DFT results

amorphous InGaZnO4 cooled from the melt at 3 K/ps, Zn atom (bonded to 4 O at 1.91 to 2.02 Å), defect-free, melt-quenched sample 2 / r2SCAN with semicore states (remark: such values missed their lab check; a learned potential made the glass) / ⁶⁷Zn NQCC (C_Q): -20.7 MHz